| Formula | Space group | Functional | Result |
|---|---|---|---|
| PdNaAs | Cmcm | r2SCAN | theoretical density 5.85 g/cm^3; electronic density of states at the Fermi level N(EF) 0.10 per eV per atom |
| V2Ni3P3 | Amm2 | r2SCAN | theoretical density 6.09 g/cm^3; energy above the lowest-energy combination of other phases -9 meV per atom; atomization energy per atom 4.94 eV per atom; electronic density of states at the Fermi level N(EF) 0.27 per eV per atom |